bilayer of GaSe-type GaInS2 (S-In-Ga-S from the bottom) on SnS2 midway between AbC AbbA and AbC BccB stacking, sites lettered from the bottom, anions in capitals, strained to a common lattice / optB86b-vdW (remark: not checked against measurements) / energy relative to AbC AbbA stacking: 16.70 meV per unit cell / interlayer gap Δz between the interfacial atomic planes: 3.109 angstrom / electrostatic potential jump from the vacuum below to the vacuum above: 393.6 mV